First-principles data

MgMn₃O₈Ti (Cm, monoclinic) by r2SCAN+U -> elastic constant C46 13.4 GPa
Rb2HgO (Cm) by r2SCAN+rVV10 shifted to the HSE06 gap -> RI at 589 nm (along b) 1.62, real part of the refractive index at 589 nm with the electric field 28° off the a axis 2.30, n at 589 nm along the indicatrix axis 43° from the crystallographic c axis 2.73
Hf₄Sc₃Zr₂ (P1̄, triclinic) by r²SCAN -> mean atoms-in-molecules (AIM) basin volume for Sc 14.2 Å^3, mean atoms-in-molecules (AIM) basin volume for Hf 28.9 Å^3, mean atoms-in-molecules (AIM) basin volume for Zr 24.5 Å^3
Al₂GaV₂ (C2/c, monoclinic) by r²SCAN -> main component Vzz of the EFG tensor at V 3.31 ×10²¹ V/m², EFG asymmetry parameter η at the V site 0.87, modulus of the vanadium nuclear quadrupole coupling e²Qq/h 4.17 MHz, highest pure quadrupole resonance frequency of vanadium 0.821 MHz, main component Vzz of the EFG tensor at Ga 9.64 ×10²¹ V/m², EFG asymmetry parameter η at the Ga site 0.31
BeGa₂Te₄ (I4̄, tetragonal) by r2SCAN+rVV10 -> ab-plane hole mass 0.40 mₑ, mh* along c 0.51 mₑ
Li4Hg4In3 (P2/m) by r²SCAN -> PDOS(EF) of mercury 5d orbitals per eV per atom of Hg 0.012, PDOS(EF) of indium 5s orbitals per eV per atom of In 0.095, PDOS(EF) of indium 5p orbitals per eV per atom of In 0.51
InPSe₅Ti (C2/m, monoclinic) by r2SCAN+rVV10 -> modulus of the titanium nuclear quadrupole coupling e²Qq/h 11.1 MHz, highest pure quadrupole resonance frequency of titanium 2.38 MHz, main component Vzz of the EFG tensor at P -2.03 ×10²¹ V/m², EFG asymmetry parameter η at the P site 0.56
GeO (I4/m) by r2SCAN+rVV10 -> valence-band separation Ev1 − Ev2 1.05 eV
WCrB2 (I41md) by r²SCAN -> PDOS(EF) of tungsten 5d orbitals per eV per atom of W 0.47, PDOS(EF) of chromium 3d orbitals per eV per atom of Cr 1.11, PDOS(EF) of boron 2p orbitals per eV per atom of B 0.096
O₇Te₂Zn₂ (P1, triclinic) by r2SCAN shifted to the HSE06 gap -> n (λ = 589 nm, E at 36° to b) 2.00, real part of the refractive index at 589 nm with the electric field 33° off the a axis 2.10, n at 589 nm along the indicatrix axis 7° from the crystallographic c axis 2.15
TlVO₃ (thallium metavanadate) (Pbcm, orthorhombic) by r2SCAN shifted to the HSE06 gap -> refractive index in the long-wavelength limit 2.14, optical permittivity ε_opt 4.56, refractive index at 589 nm 2.21, long-wavelength Δn 0.177, double refraction for 589 nm light 0.194, reciprocal dispersive power 20
Ba₃Si₂Zn₄ (C2/m, monoclinic) by r²SCAN -> mean atoms-in-molecules (AIM) basin volume for Ba 29.2 Å^3, mean atoms-in-molecules (AIM) basin volume for Zn 24.3 Å^3, mean atoms-in-molecules (AIM) basin volume for Si 30.8 Å^3